r2SCAN+U shifted to the HSE06 gap predicts that monoclinic SrMn3(BO3)4 (C2, #5) has a refractive index (589 nm, 44° from c) of 0.88, a refractive index at 589 nm for light polarized along b of 1.70 and a refractive index at 589 nm for light polarized at 22° to a of 2.13.

r2SCAN shifted to the HSE06 gap + spin-orbit coupling gives monoclinic Sr2PbCdCl8 (P2/m, #10) a refractive index (589 nm, 45° from c) of 1.80, a refractive index at 589 nm for light polarized at 45° to a of 1.84 and a refractive index at 589 nm for light polarized along b of 1.88.

r2SCAN+rVV10 shifted to the HSE06 gap predicts that C8H10Cd2N4O10S (P-1) has a principal refractive index at 589 nm (33° from b) of 1.53, a refractive index at 589 nm for light polarized at 8° to a of 1.77 and a refractive index (589 nm, 30° from c) of 1.81.

r2SCAN+rVV10 shifted to the HSE06 gap predicts that orthorhombic Na3SrEu2Bi3 (Amm2, #38) has a refractive index along the a axis at 589 nm of 3.58, a refractive index at 589 nm for light polarized along b of 3.44 and a c-axis refractive index at 589 nm of 3.44.

r2SCAN shifted to the HSE06 gap + spin-orbit coupling predicts that rhombohedral YBi(BO3)2 (R-3, #148) has an ordinary-ray index of refraction at a wavelength of 589 nm of 2.04 and a c-axis refractive index at 589 nm of 1.96.

r2SCAN+rVV10 shifted to the HSE06 gap gives orthorhombic Tl3I2Br (Immm, #71) a refractive index along the a axis at 589 nm of 2.52, a refractive index at 589 nm for light polarized along b of 2.51 and a c-axis refractive index at 589 nm of 2.52.

r2SCAN+U+rVV10 shifted to the HSE06 gap predicts that triclinic NaIn2TiI6 (P1, #1) has a principal refractive index at 589 nm (30° from b) of 2.50, a refractive index (589 nm, 49° from c) of 2.57 and a refractive index at 589 nm for light polarized at 55° to a of 2.88.

r2SCAN+rVV10 shifted to the HSE06 gap predicts that monoclinic Cs3La2AcSe6 (C2/m, #12) has a refractive index at 589 nm normal to the ab plane of 2.26, a refractive index at 589 nm for light polarized along b of 2.37 and a refractive index along the a axis at 589 nm of 2.37.

r2SCAN+rVV10 shifted to the HSE06 gap gives rhombohedral TlDySe2 (R-3m, #166) an ordinary-ray index of refraction at a wavelength of 589 nm of 2.98 and a c-axis refractive index at 589 nm of 3.11.

r2SCAN shifted to the HSE06 gap gives monoclinic Lu4MnS7 (Cm, #8) a 589 nm index of refraction with vibration direction nearly normal to (001) of 2.65, a refractive index at 589 nm for light polarized at 6° to a of 2.72 and a principal refractive index at 589 nm (4° from b) of 2.75.

r2SCAN shifted to the HSE06 gap predicts that Na2Cu2ThSe4 (C2/m) has a refractive index (589 nm, 35° from c) of 2.70, a refractive index at 589 nm for light polarized along b of 2.92 and a refractive index at 589 nm for light polarized at 11° to a of 2.98.

r2SCAN+rVV10 shifted to the HSE06 gap gives orthorhombic AlNbCl8 (Cmcm, #63) a refractive index along the a axis at 589 nm of 1.99, a refractive index at 589 nm for light polarized along b of 1.93 and a c-axis refractive index at 589 nm of 2.07.

r2SCAN+rVV10 shifted to the HSE06 gap gives Tl2NbBr6 (P21/c) a refractive index (589 nm, 20° from c) of 2.04, a refractive index at 589 nm for light polarized at 13° to a of 2.25 and a refractive index at 589 nm for light polarized along b of 2.26.

r2SCAN+rVV10 shifted to the HSE06 gap gives AgCuHgI4 (P222) a refractive index along the a axis at 589 nm of 2.68, a refractive index at 589 nm for light polarized along b of 2.48 and a c-axis refractive index at 589 nm of 2.63.

r2SCAN+U shifted to the HSE06 gap predicts that KMnF4 (P21/c) has a refractive index at 589 nm for light polarized along b of 1.55, a refractive index (589 nm, 36° from c) of 1.55 and a refractive index at 589 nm for light polarized at 36° to a of 1.58.

r2SCAN shifted to the HSE06 gap gives CuAu-ordered GaAlN2 an ordinary-ray index of refraction at a wavelength of 589 nm of 2.16 and a c-axis refractive index at 589 nm of 2.17.

r2SCAN shifted to the HSE06 gap gives trigonal RaHfTeO6 (P-31c, #163) an ordinary-ray index of refraction at a wavelength of 589 nm of 1.86 and a c-axis refractive index at 589 nm of 1.80.

r2SCAN+U shifted to the HSE06 gap predicts that monoclinic Tl2UPuBr8 (P2/m, #10) has a refractive index at 589 nm for light polarized along b of 1.69, a refractive index at 589 nm for light polarized at 37° to a of 1.82 and a refractive index (589 nm, 38° from c) of 1.93.

r2SCAN+rVV10 shifted to the HSE06 gap predicts that BaEuI2Br2 (P2/c) has a refractive index (589 nm, 40° from c) of 1.83, a refractive index at 589 nm for light polarized along b of 1.85 and a refractive index at 589 nm for light polarized at 47° to a of 1.87.

r2SCAN+rVV10 shifted to the HSE06 gap predicts that monoclinic SrBi2O4 (C2/m, #12) has a refractive index at 589 nm for light polarized at 33° to a of 2.19, a refractive index (589 nm, 36° from c) of 2.22 and a refractive index at 589 nm for light polarized along b of 2.31.

r2SCAN+rVV10 shifted to the HSE06 gap gives monoclinic C11H11ClN2O (P21, #4) a refractive index at 589 nm for light polarized along b of 1.59, a refractive index at 589 nm for light polarized at 39° to a of 1.87 and a refractive index (589 nm, 33° from c) of 2.20.

r2SCAN shifted to the HSE06 gap gives tetragonal NaLuZn2F8 (I422, #97) an ordinary-ray index of refraction at a wavelength of 589 nm of 1.50 and a c-axis refractive index at 589 nm of 1.51.

r2SCAN+rVV10 shifted to the HSE06 gap gives SrSnSe2 (R-3m) an ordinary-ray index of refraction at a wavelength of 589 nm of 3.39 and a c-axis refractive index at 589 nm of 3.26.

r2SCAN+rVV10 shifted to the HSE06 gap gives monoclinic C16H6Cl2N4 (P21/c, #14) a refractive index at 589 nm nearly normal to the bc plane of 1.88, a refractive index at 589 nm for light polarized along b of 2.97 and a refractive index (589 nm, 4° from c) of 3.70.